Calculated properties

[r2SCAN with a full core hole] amorphous InGaZnO4 of low density (4.75 g/cm³), mean spectrum of 8 random O atoms, defect-free, quenched sample 7, 1 eV broadening, energy scale calibrated to ZnO's measured peak (remark: not checked against measurements; a learned potential made the glass): O K-edge XANES peak cross-section (only peak) = 1.00 Mb